DFT results

An H atom (neighbours Ga at 1.63 Å (which has 4 O), In at 2.15 Å (5 O); nearest O at 2.49 and 2.53 Å) at an O vacancy holding two H (charge 0; as two H on metals; the missing O was bonded to 2 In, 1 Ga and 1 Zn; nearest metals Ga at 1.7 Å, Zn at 2.1 Å, In at 2.5 Å, In at 2.8 Å and Ga at 2.9 Å) in amorphous InGaZnO4 of low density (5.53 g/cm³) was studied in r2SCAN (remark: such values missed their lab check, which had only other elements; a learned potential made the glass), where its C_Q (e²qQ/h) of ²H equals 0.074 MHz and its quadrupolar asymmetry parameter ηQ equals 0.10.